sphalerite TeZn, +1.5% shear strain between [001] and [110] / PBEsol+U (remark: doubtful) / mean electronic relative permittivity 8.852 / long-wavelength refractive index (mean over directions) 2.975; vs measured: unstrained TeZn (F-43m): electronic permittivity 7.28 (300 K); unstrained TeZn (cubic, F-43m): refractive index 2.719 (at 2000 nm)
In2Al3GaP6 (space group P1) / r²SCAN+D3(BJ)-ATM / mean electronic relative permittivity 8.370 / long-wavelength refractive index (mean over directions) 2.893